Q: What does PBEsol give for ScTaB₄ [Pmmm]?
A: The DOS near EF (about ±0.4 eV) is 0.115 states/eV per atom, the Hill-averaged shear modulus GH is 259.5 GPa, the Hill Young's modulus EH is 586.1 GPa and the Poisson's ratio νH in the Hill approximation is 0.129.

Q: What does LDA give for the (001) surface of rock-salt BaO [Fm-3m] (8.2 Å film)?
A: The E_vac − E_VBM is 3.44 eV.
Experimentally, BaO (Fm-3m) has an ionisation energy of 5 eV (photoemission threshold).

Q: What does HSE06 give for a (11-20) slab of GaSb (thickness ≈ 8 Å, As substituted for the outermost Sb)?
A: The E_vac − E_VBM is 5.39 eV.

Q: What does PET-OMAD-S (machine-learned potential) give for Br_S (next to 3 Mo) in ZrMoS₄ [P-6m2] (1-in-16 replacement) (remark: doubtful: it includes the strain energy of another functional's geometry)?
A: The substitutional energy is 0.73 eV.